Calculated properties

[r²SCAN] tetragonal O2Zr (P42/nmc, no. 137), tetragonal structure, in shear on (010) along [100], other stresses relaxed (remark: past the first instability in r2SCAN): energy increase ΔE relative to the unsheared crystal at 22.8% shear strain = 272.6 meV atom⁻¹, energy increase ΔE relative to the unsheared crystal at 24.5% shear strain = 304.9 meV atom⁻¹
[r²SCAN] orthorhombic Si2Ti (Fddd, no. 70), C54 structure, axes b < a < c, in compression along [010], other stresses relaxed: deformation energy (0.8% compressive strain) = 0.9 meV atom⁻¹, deformation energy (2% compressive strain) = 5.8 meV atom⁻¹, deformation energy (4% compressive strain) = 24.5 meV atom⁻¹, deformation energy (6% compressive strain) = 57.6 meV atom⁻¹, deformation energy (8% compressive strain) = 106.7 meV atom⁻¹, deformation energy (10% compressive strain) = 172.4 meV atom⁻¹
[r²SCAN] cubic Si (Fd-3m, no. 227), uniaxial strain ⊥ (100), zero transverse strain: elastic strain energy per atom under a tensile strain of 36% = 944.8 meV atom⁻¹
[r²SCAN] cubic AlRu (Pm-3m, no. 221), fully relaxed (001)[100] shear deformation: energy increase ΔE relative to the unsheared crystal at 1.4% shear strain = 1.1 meV atom⁻¹, energy increase ΔE relative to the unsheared crystal at 3.5% shear strain = 6.8 meV atom⁻¹, energy increase ΔE relative to the unsheared crystal at 7% shear strain = 27.0 meV atom⁻¹, energy increase ΔE relative to the unsheared crystal at 10.5% shear strain = 59.9 meV atom⁻¹, energy increase ΔE relative to the unsheared crystal at 14% shear strain = 104.3 meV atom⁻¹
[r²SCAN] Ge (Fd-3m), in uniaxial strain normal to (111), lateral lattice held: elastic strain energy per atom under a tensile strain of 18% = 249.1 meV atom⁻¹, elastic strain energy per atom under a tensile strain of 19.5% = 279.6 meV atom⁻¹, elastic strain energy per atom under a tensile strain of 21% = 308.9 meV atom⁻¹
[r²SCAN] Mo (Im-3m), in tension along [110], other stresses relaxed: elastic strain energy per atom under a tensile strain of 1% = 1.4 meV atom⁻¹, elastic strain energy per atom under a tensile strain of 2.5% = 8.8 meV atom⁻¹, elastic strain energy per atom under a tensile strain of 5% = 34.7 meV atom⁻¹, elastic strain energy per atom under a tensile strain of 7.5% = 75.5 meV atom⁻¹, elastic strain energy per atom under a tensile strain of 10% = 129.0 meV atom⁻¹, elastic strain energy per atom under a tensile strain of 12.5% = 191.9 meV atom⁻¹
[r²SCAN] HfN (Fm-3m), in shear on (001) along [110], other stresses relaxed: energy increase ΔE relative to the unsheared crystal at 21% shear strain = 217.2 meV atom⁻¹, energy increase ΔE relative to the unsheared crystal at 24.5% shear strain = 291.0 meV atom⁻¹, energy increase ΔE relative to the unsheared crystal at 28% shear strain = 369.1 meV atom⁻¹, energy increase ΔE relative to the unsheared crystal at 31.5% shear strain = 446.4 meV atom⁻¹
[r²SCAN] cubic Al3Sc (Pm-3m, no. 221), L1_2 structure, uniaxial tension along [100], all other stress components relaxed (remark: past the first instability in r2SCAN): elastic strain energy per atom under a tensile strain of 15% = 161.4 meV atom⁻¹, elastic strain energy per atom under a tensile strain of 17.5% = 203.1 meV atom⁻¹, elastic strain energy per atom under a tensile strain of 20% = 246.6 meV atom⁻¹, elastic strain energy per atom under a tensile strain of 22.5% = 292.3 meV atom⁻¹, elastic strain energy per atom under a tensile strain of 25% = 339.4 meV atom⁻¹, elastic strain energy per atom under a tensile strain of 27.5% = 387.4 meV atom⁻¹